a-InGaZnO$_4$ (cooling rate 270 K/ps), In atom (neighbours O at 2.06, 2.19, 2.27, 2.38 and 2.54 Å; H at 1.75 Å; nearest metal Zn at 3.09 Å; 1.75 Å from the defect) at interstitial H (charge -1; as H on metal; nearest metals In at 1.8 Å, Zn at 2.0 Å, Zn at 2.5 Å, Ga at 3.2 Å and Zn at 3.2 Å) by HSE06 ΔSCF on r²SCAN geometries (remark: not checked against measurements; a learned potential made the glass; usually not the lowest form at this charge; includes a lasting rearrangement of the glass; without the cell's charged background, about 0.2 eV higher per unit of positive charge) → XPS chemical shift ΔE$_b$ of the In 3d level relative to its mean in the defect-free film -0.06 eV
amorphous In-Zn oxide (In:Zn = 1:1), In atom (with a share of the trapped electrons; neighbours O at 2.16, 2.21 and 2.26 Å; nearest metal Zn at 2.74 Å; 2.02 Å from the defect) at an O vacancy (charge 0; the missing O was bonded to 3 In and 1 Zn; nearest metals Zn at 1.8 Å, In at 2.0 Å, In at 2.5 Å, In at 2.7 Å and Zn at 2.8 Å) by HSE06 ΔSCF on r²SCAN geometries (remark: not checked against measurements; a learned potential made the glass) → XPS chemical shift ΔE$_b$ of the In 3d level relative to its mean in the defect-free film -0.43 eV
a-InGaZnO (In:Ga:Zn = 4:1:1), In atom (with a share of the trapped electrons; neighbours O at 2.10, 2.11, 2.11, 2.15 and 2.53 Å; nearest metal In at 2.88 Å; 6.21 Å from the defect) at interstitial H (charge -1; as a hydroxyl; nearest metals Zn at 2.2 Å, In at 2.4 Å, In at 2.6 Å, Ga at 2.7 Å and Zn at 3.2 Å) by LAK ΔSCF on r²SCAN geometries (remark: not checked against measurements; a learned potential made the glass; the structure isn't a minimum in HSE06; metals trap two of the electrons, and in HSE06 such forms are almost never as stable as charge +1; includes a lasting rearrangement of the glass; without the cell's charged background, about 0.2 eV higher per unit of positive charge) → XPS chemical shift ΔE$_b$ of the In 3d level relative to its mean in the defect-free film -0.41 eV
bixbyite In$_2$O$_3$, Si–vacancy complex ($\mathrm{Si_{In}}$–$\mathrm{V_{O}}$), charge +3, on the In site with 6 O at 2.13 to 2.23 Å, atom: In with 5 O at 2.10 to 2.25 Å, 2.3 Å from the defect by PBEsol ΔSCF on r²SCAN geometries (remark: such values missed their lab check, which had only other elements) → In 3d core-level shift relative to the same site in the perfect crystal 1.49 eV, In 3d core-level binding energy shift relative to the average over In sites in the perfect crystal 1.46 eV
a-InZnO (In:Zn = 1:2), In atom (neighbours O at 2.08, 2.13, 2.14, 2.20 and 2.24 Å; nearest metal Zn at 2.88 Å), sample 2, generated by quenching, no defect introduced by HSE06 ΔSCF on r²SCAN geometries (remark: not checked against measurements; a learned potential made the glass) → XPS chemical shift ΔE$_b$ of the In 3d level relative to its mean in the defect-free film 0.13 eV
Al$_2$O$_3$ on InAs(001) (In-term.), In atom (bonded to 3 O at 2.14 to 2.25 Å and 2 As at 2.66 to 2.91 Å; at the interface) in a stack by PBEsol ΔSCF on HSE06 geometries (remark: atoms' shifts narrowly missed their lab check; one small model of the interface) → core-level shift (CLS) of In 3d from its mean binding energy at interior sites of the InAs 0.28 eV, In 3d XPS shift (initial-state part, referenced to the average peak position inside the InAs) -0.13 eV, In 3d binding-energy shift due to final-state effects (reference: average line inside the InAs) 0.41 eV
a-InZnO (In:Zn = 2:1), In atom (with a share of the trapped electrons; neighbours O at 2.20, 2.21, 2.27, 2.30 and 2.32 Å; nearest metal Zn at 2.91 Å; 2.67 Å from the defect) at interstitial H (charge -1; as a hydroxyl; nearest metals Zn at 2.3 Å, Zn at 2.5 Å, In at 2.7 Å, In at 2.9 Å and In at 2.9 Å) by r²SCAN ΔSCF (remark: not checked against measurements; a learned potential made the glass; it may ionize in a larger cell; metals trap two of the electrons, and in HSE06 such forms are almost never as stable as charge +1; includes a lasting rearrangement of the glass; without the cell's charged background, about 0.2 eV higher per unit of positive charge) → XPS chemical shift ΔE$_b$ of the In 3d level relative to its mean in the defect-free film -0.71 eV
amorphous In-Ga-Zn oxide (In:Ga:Zn = 2:1:2), In atom (neighbours O at 2.10, 2.11, 2.12, 2.16 and 2.32 Å; nearest metal Zn at 3.07 Å), defect-free, quenched sample 1 by r²SCAN ΔSCF (remark: not checked against measurements; a learned potential made the glass) → XPS chemical shift ΔE$_b$ of the In 3d level relative to its mean in the defect-free film -0.24 eV
amorphous Al2O3 on amorphous InGaZn4O7, In atom (bonded to 6 O at 2.13 to 2.32 Å; 0.7 Å into the amorphous InGaZn4O7 from the interface) in a stack by PBEsol ΔSCF on HSE06 geometries (remark: atoms' shifts narrowly missed their lab check; one small model of the interface) → ΔBE(In 3d) vs. the amorphous InGaZn$_4$O$_7$ interior mean 0.36 eV, In 3d XPS shift (initial-state part, referenced to the average peak position inside the amorphous InGaZn$_4$O$_7$ film) 0.27 eV, final-state contribution to the In 3d core-level shift relative to the mean line inside the amorphous InGaZn$_4$O$_7$ 0.09 eV
Si-I, Ge–In complex ($\mathrm{Ge_{Si}}$–$\mathrm{In_{Si}}$), charge -1, atom: In with 3 Si at 2.51 Å and 1 Ge at 2.55 Å, part of the defect by r²SCAN ΔSCF (remark: such values missed their lab check, which had only other elements; one k-point can split like atoms by about 0.3 eV) → In 3d core-level shift with respect to In_Si in the -1 charge state 0.02 eV, initial-state component of the In 3d XPS chemical shift, referenced to indium substituting for silicon in the -1 charge state 0.01 eV, final-state relaxation contribution to the In 3d BE shift (reference: In on the Si sublattice at charge -1) 0.01 eV
amorphous In-Ga-Zn oxide (In:Ga:Zn = 3:1:2), In atom (neighbours O at 2.03, 2.24, 2.25 and 2.28 Å; H at 1.74 Å; nearest metal Zn at 2.99 Å; 1.74 Å from the defect) at interstitial H (charge -1; as H on metal; nearest metals In at 1.7 Å, Zn at 2.4 Å, Zn at 2.4 Å, Zn at 2.5 Å and In at 2.8 Å) by r²SCAN ΔSCF (remark: not checked against measurements; a learned potential made the glass; usually not the lowest form at this charge; without the cell's charged background, about 0.2 eV higher per unit of positive charge) → XPS chemical shift ΔE$_b$ of the In 3d level relative to its mean in the defect-free film 0.11 eV
a-InGaZnO (In:Ga:Zn = 1:3:2), In atom (neighbours O at 2.09, 2.17, 2.21 and 2.30 Å; H at 1.80 Å; nearest metal Zn at 3.01 Å; 1.8 Å from the defect) at interstitial H (charge -1; as H on metal; nearest metals In at 1.8 Å, Zn at 2.2 Å, Zn at 2.9 Å, Zn at 2.9 Å and Ga at 3.1 Å) by LAK ΔSCF on r²SCAN geometries (remark: not checked against measurements; a learned potential made the glass; usually not the lowest form at this charge; includes a lasting rearrangement of the glass; without the cell's charged background, about 0.2 eV higher per unit of positive charge) → XPS chemical shift ΔE$_b$ of the In 3d level relative to its mean in the defect-free film 0.21 eV
a-InGaZnO (In:Ga:Zn = 1:2:1), In atom (with a share of the trapped electrons; neighbours O at 2.12, 2.17, 2.26 and 2.28 Å; nearest metal Ga at 2.64 Å; 1.74 Å from the defect) at an O vacancy (charge 0; the missing O was bonded to 1 In and 2 Ga; nearest metals Ga at 1.4 Å, In at 1.7 Å, Ga at 2.9 Å, Zn at 3.3 Å and Ga at 3.4 Å) by HSE06 ΔSCF on r²SCAN geometries (remark: not checked against measurements; a learned potential made the glass) → XPS chemical shift ΔE$_b$ of the In 3d level relative to its mean in the defect-free film -0.62 eV
amorphous In-Ga oxide (In:Ga = 3:1), In atom (neighbours O at 2.06, 2.26, 2.30, 2.37 and 2.40 Å; H at 1.73 Å; nearest metal Ga at 2.94 Å; 1.73 Å from the defect) at an O vacancy holding one H (charge +1; as H on metal; the missing O was bonded to 4 In; nearest metals In at 2.1 Å, In at 2.2 Å, In at 2.3 Å, In at 3.0 Å and Ga at 3.3 Å) by HSE06 ΔSCF on r²SCAN geometries (remark: not checked against measurements; a learned potential made the glass; without the cell's charged background, about 0.2 eV higher per unit of positive charge) → XPS chemical shift ΔE$_b$ of the In 3d level relative to its mean in the defect-free film 0.39 eV
amorphous In-Ga-Zn oxide (In:Ga:Zn = 1:1:4), In atom (with a share of the trapped electrons; neighbours O at 2.19, 2.28, 2.34 and 2.63 Å; nearest metal In at 3.36 Å; 1.83 Å from the defect) at an O vacancy (charge 0; the missing O was bonded to 2 In and 2 Zn; nearest metals In at 1.8 Å, In at 2.2 Å, Zn at 2.4 Å, Zn at 3.0 Å and Zn at 3.4 Å) by r²SCAN ΔSCF (remark: not checked against measurements; a learned potential made the glass; it may ionize in a larger cell) → XPS chemical shift ΔE$_b$ of the In 3d level relative to its mean in the defect-free film -0.40 eV
a-InGaZnO (In:Ga:Zn = 2:1:1), In atom (with a share of the trapped electrons; neighbours O at 2.09, 2.31, 2.34, 2.48 and 2.59 Å; nearest metal In at 3.18 Å; 1.75 Å from the defect) at an O vacancy (charge 0; the missing O was bonded to 2 In and 1 Ga; nearest metals In at 1.6 Å, In at 1.8 Å, In at 2.7 Å, Ga at 2.8 Å and Ga at 3.4 Å) by HSE06 ΔSCF on r²SCAN geometries (remark: not checked against measurements; a learned potential made the glass) → XPS chemical shift ΔE$_b$ of the In 3d level relative to its mean in the defect-free film -0.07 eV
a-InGaZnO (In:Ga:Zn = 4:2:3), In atom (neighbours O at 2.05, 2.06, 2.16, 2.25, 2.37 and 2.51 Å; nearest metal Zn at 3.24 Å; 2.63 Å from the defect) at interstitial H (charge +1; as a hydroxyl; nearest metals Ga at 2.5 Å, In at 2.5 Å, In at 2.6 Å, Ga at 2.7 Å and In at 2.8 Å) by HSE06 ΔSCF on r²SCAN geometries (remark: not checked against measurements; a learned potential made the glass; without the cell's charged background, about 0.2 eV higher per unit of positive charge) → XPS chemical shift ΔE$_b$ of the In 3d level relative to its mean in the defect-free film 0.34 eV
a-InGaZnO (In:Ga:Zn = 10:1:1), In atom (with a share of the trapped electrons; neighbours O at 2.17, 2.19, 2.20 and 2.39 Å; nearest metal In at 2.97 Å; 1.95 Å from the defect) at an O vacancy holding one H (charge -1; as H on metal; the missing O was bonded to 3 In and 1 Zn; nearest metals In at 1.7 Å, In at 2.0 Å, In at 2.3 Å, In at 3.5 Å and In at 3.9 Å) by HSE06 ΔSCF on r²SCAN geometries (remark: not checked against measurements; a learned potential made the glass; it may ionize in a larger cell; metals trap two of the electrons, and in HSE06 such forms are almost never as stable as charge +1; without the cell's charged background, about 0.2 eV higher per unit of positive charge) → XPS chemical shift ΔE$_b$ of the In 3d level relative to its mean in the defect-free film -0.76 eV
amorphous In-Ga-Zn oxide (In:Ga:Zn = 5:1:3), In atom (with a share of the trapped electrons; neighbours O at 2.17, 2.21 and 2.30 Å; nearest metal In at 2.94 Å; 1.35 Å from the defect) at an O vacancy (charge 0; the missing O was bonded to 2 In and 1 Zn; nearest metals In at 1.4 Å, In at 2.1 Å, Zn at 2.2 Å, In at 3.2 Å and Zn at 3.3 Å) by LAK ΔSCF on r²SCAN geometries (remark: not checked against measurements; a learned potential made the glass) → XPS chemical shift ΔE$_b$ of the In 3d level relative to its mean in the defect-free film 0.16 eV
Al$_2$O$_3$-covered, cation-terminated In$_{0.5}$Ga$_{0.5}$As(001), In atom (bonded to 3 As at 2.57 to 2.58 Å; 3.1 Å from the defect's centre; 3.7 Å into the In0.5Ga0.5As from the interface) at an As vacancy (charge +1; 1.9 Å into the In0.5Ga0.5As from the interface) in a stack by PBEsol ΔSCF on HSE06 geometries (remark: atoms' shifts narrowly missed their lab check; one small model of the interface; the alloy is an ordered stand-in; not converged with the cell's size) → In 3d core-level shift (CLS) from the mean binding energy inside the In$_{0.5}$Ga$_{0.5}$As in the absence of the defect 0.50 eV, In 3d initial-state shift with respect to the average binding energy in the interior of the In$_{0.5}$Ga$_{0.5}$As without the defect 0.51 eV
a-InGaZnO (In:Ga:Zn = 3:2:1), In atom (with a share of the trapped electrons; neighbours O at 2.16, 2.18, 2.21 and 2.37 Å; nearest metal In at 2.92 Å; 2.87 Å from the defect) at interstitial H (charge -1; as a hydroxyl; nearest metals Ga at 2.4 Å, In at 2.8 Å, In at 2.9 Å, In at 3.1 Å and Ga at 3.1 Å) by r²SCAN ΔSCF (remark: not checked against measurements; a learned potential made the glass; metals trap two of the electrons, and in HSE06 such forms are almost never as stable as charge +1; includes a lasting rearrangement of the glass; without the cell's charged background, about 0.2 eV higher per unit of positive charge) → XPS chemical shift ΔE$_b$ of the In 3d level relative to its mean in the defect-free film -0.18 eV
zinc-blende InP (space group F-43m), interstitial P, charge +1, atom: In with 3 P at 2.45 to 2.48 Å, part of the defect by HSE06 ΔSCF on r²SCAN geometries (remark: such values missed their lab check, which had only other elements; one k-point can split like atoms by about 0.3 eV) → In 3d core-level binding energy shift from the defect-free crystal 0.63 eV
a-InGaZnO (In:Ga:Zn = 3:1:1), In atom (neighbours O at 2.07, 2.07, 2.12, 2.16 and 2.23 Å; nearest metal In at 3.07 Å; 2.5 Å from the defect) at an O vacancy (charge +2; the missing O was bonded to 2 In, 1 Ga and 1 Zn; nearest metals Zn at 2.1 Å, In at 2.5 Å, In at 2.5 Å, Ga at 2.7 Å and In at 3.5 Å) by HSE06 ΔSCF on r²SCAN geometries (remark: not checked against measurements; a learned potential made the glass; includes a lasting rearrangement of the glass; without the cell's charged background, about 0.2 eV higher per unit of positive charge) → XPS chemical shift ΔE$_b$ of the In 3d level relative to its mean in the defect-free film 0.12 eV
amorphous HfO2 on amorphous In3GaZn2O8, In atom (bonded to 6 O at 2.10 to 2.30 Å; 2.4 Å into the amorphous In3GaZn2O8 from the interface) in a stack by HSE06 ΔSCF (remark: atoms' shifts narrowly missed their lab check; one small model of the interface) → ΔBE(In 3d) vs. the amorphous In$_3$GaZn$_2$O$_8$ interior mean -0.18 eV
a-InZnO (In:Zn = 1:5), In atom (neighbours O at 2.08, 2.10, 2.14, 2.16 and 2.25 Å; nearest metal In at 3.16 Å; 2.79 Å from the defect) at interstitial H (charge +1; as a hydroxyl; nearest metals Zn at 2.4 Å, In at 2.8 Å, Zn at 2.8 Å, Zn at 2.8 Å and In at 2.9 Å) by r²SCAN ΔSCF (remark: not checked against measurements; a learned potential made the glass; includes a lasting rearrangement of the glass; without the cell's charged background, about 0.2 eV higher per unit of positive charge) → XPS chemical shift ΔE$_b$ of the In 3d level relative to its mean in the defect-free film -0.05 eV
a-InGaO (In:Ga = 2:1), In atom (with a share of the trapped electrons; neighbours O at 2.14, 2.18, 2.32, 2.33 and 2.36 Å; nearest metal Ga at 2.64 Å; 5.54 Å from the defect) at an O vacancy holding one H (charge -1; as H on metal; the missing O was bonded to 2 In and 1 Ga; nearest metals In at 1.8 Å, In at 2.2 Å, Ga at 2.9 Å, Ga at 3.2 Å and Ga at 3.2 Å) by r²SCAN ΔSCF (remark: not checked against measurements; a learned potential made the glass; it may ionize in a larger cell; metals trap two of the electrons, and in HSE06 such forms are almost never as stable as charge +1; without the cell's charged background, about 0.2 eV higher per unit of positive charge) → XPS chemical shift ΔE$_b$ of the In 3d level relative to its mean in the defect-free film -0.63 eV
a-InGaZnO (In:Ga:Zn = 2:2:1), In atom (with a share of the trapped electrons; neighbours O at 2.22, 2.23 and 2.26 Å; nearest metal Ga at 2.85 Å; 4.18 Å from the defect) at interstitial H (charge -1; as a hydroxyl; nearest metals Ga at 2.5 Å, In at 2.7 Å, Ga at 3.2 Å, In at 3.2 Å and Ga at 3.5 Å) by r²SCAN ΔSCF (remark: not checked against measurements; a learned potential made the glass; it may ionize in a larger cell; metals trap two of the electrons, and in HSE06 such forms are almost never as stable as charge +1; includes a lasting rearrangement of the glass; without the cell's charged background, about 0.2 eV higher per unit of positive charge) → XPS chemical shift ΔE$_b$ of the In 3d level relative to its mean in the defect-free film -0.63 eV
a-InGaO (In:Ga = 1:2), In atom (with a share of the trapped electrons; neighbours O at 2.06, 2.18, 2.21 and 2.35 Å; nearest metal In at 2.77 Å; 3.78 Å from the defect) at interstitial H (charge -1; as a hydroxyl; nearest metals Ga at 2.3 Å, Ga at 2.5 Å, In at 2.7 Å, Ga at 2.9 Å and In at 3.1 Å) by HSE06 ΔSCF on r²SCAN geometries (remark: not checked against measurements; a learned potential made the glass; metals trap two of the electrons, and in HSE06 such forms are almost never as stable as charge +1; without the cell's charged background, about 0.2 eV higher per unit of positive charge) → XPS chemical shift ΔE$_b$ of the In 3d level relative to its mean in the defect-free film -0.35 eV
all-amorphous SiO$_2$-on-InGaZnO$_4$ stack, In atom (bonded to 5 O at 1.98 to 2.24 Å; 2.9 Å from the defect's centre; 0.2 Å into the amorphous SiO2 from the interface) at an O vacancy with added H (charge +1; 0.4 Å into the amorphous SiO2 from the interface) in a stack by PBEsol ΔSCF on HSE06 geometries (remark: atoms' shifts narrowly missed their lab check; one small model of the interface) → In 3d core-level shift relative to the same atom in the defect-free structure 0.52 eV, In 3d core-level shift in the initial-state approximation, with respect to the same atom in the absence of the defect 0.61 eV, final-state contribution to the In 3d core-level shift relative to the same atom without the defect -0.09 eV